Computed values

B2CSe (I-42d) | r²SCAN | formation energy per atom: 0.02 eV per atom